rev-vdW-DF2 run on orthorhombic PdS2 finished: longest distance from S to its first shell of neighbours = 2.350 Å